r2SCAN with HSE06 band edges predicts that La2Sn5 on Si(110) (remark: this method failed its lab check) has a Φ_Bn of 0.72 eV and a Φ_Bp of 0.40 eV.

r2SCAN+rVV10 with HSE06 band edges predicts that a film of orthorhombic BaNb2O6(010) on monoclinic Cu2GeS3(010) has a ΔE_v (BaNb2O6 relative to Cu2GeS3) of -3.38 eV and a ΔE_c (BaNb2O6 relative to Cu2GeS3) of -0.27 eV.

r²SCAN gives TaSi2 deposited on Si(111), with Pd segregation an interfacial energy of 1.40 J/m^2.

r2SCAN+rVV10 predicts that P21 HfZrO4(10-2) on monolayer WSe2 (remark: this method missed its lab check) has an out-of-plane static permittivity of the film's bulk crystal of 20.7 and an electronic contribution to the film material's bulk dielectric constant along the normal of 4.86.